Calculated properties

Crystal	Space group	System	Method	Remark	Result	experimental value
Au₂CdGeTe₄	Amm2	-	BEEF-vdW	-	enthalpy of formation -0.08 eV/atom	-
yttrium scandium gallium nitride (YScGaN₃)	Imm2	-	PET-OMAD-S+D3(BJ) (machine-learned potential)	-	cell volume per atom 11.5 Å³ per atom	-
α-Li₃N	-	+1% (0001) biaxial strain	r2SCAN+D4	-	softest optical mode frequency at q = 0 (negative if unstable) 30.41 cm^-1; ⟨ε_∞⟩ 5.116; static refractive index n(0) averaged over directions 2.262	unstrained Li3N (P6/mmm): refractive index 2.12 (at 589 nm)
ruthenium palladium nickel silicide (RuPd₄NiSi₃)	Amm2	-	GGA-PBEsol	-	bulk modulus K 207 GPa	-
C₂P₂O₆S₂	C2/c	at 6 gigapascals	rVV10	doubtful: two programs disagree under rVV10	CBM effective mass 1.08 mₑ	-
GaSeBr₇	Pc	-	r2SCAN+D3(BJ)	-	smallest first-neighbour distance of bromine 2.328 Å; maximum first-shell bond length around bromine 2.353 Å	-
rubidium lithium copper arsenide (RbLiCuAs)	P2₁/m	+1% (001) biaxial strain	DSH	-	calculated bandgap 1.77 eV	-
Mg2Sn2S3Se	R-3m	-	r2SCAN+rVV10	doubtful: the gap is so narrow that the bands may be crossed or inverted	calculated bandgap 0.05 eV	-
C₁₀H₆Cl₂AuI₄N₂	P-1	-	vdW-DF2	doubtful: it includes the strain energy of another functional's geometry	enthalpy of formation -0.08 eV/atom	-
intermetallic ZrNi₄In	F-43m	-	PBEsol+DMFT	-	maximum long-time d-shell magnetic moment in the paramagnetic phase 0.090 μ_B; maximum equal-time d-shell moment 1.020 μ_B; quasiparticle mass enhancement 1.412	-
PtGeS	Pca2₁	-	HSE12	-	calculated E_g^dir 2.183 eV	-
SiGe2	C2221	-	GGA-PBEsol	-	polycrystalline shear modulus in the Voigt-Reuss-Hill approximation 51.45 GPa; E_Hill 122.4 GPa; Voigt-Reuss-Hill Poisson ratio ν_VRH 0.190; empirical-model Hv 7.770 GPa; polycrystalline longitudinal sound velocity 5.225 km/s	-
TiH4	C2/c	at 2 GPa	HSE06+D3(BJ)	-	calculated bandgap 0.00 eV	-
intermetallic Fe₂Co₃	P3m1	under uniaxial strain of -2% in the [0001] direction	TASK	-	D(E) averaged from about 0.2 eV below to about 0.2 eV above E_F 0.998 states/eV per atom; spin polarization near E_F -77.37 %; maximum local spin moment 2.802 μ_B	-
sodium cobalt rhodium fluoride (NaCoRhF₆)	P312	-	HSE	-	maximum local spin moment 2.636 μ_B; median of the energy distribution of optical transitions 11.60 eV	-
intermetallic Sc₅Ga₄	C2/m	-	HSE	-	enthalpy of formation -0.57 eV/atom	-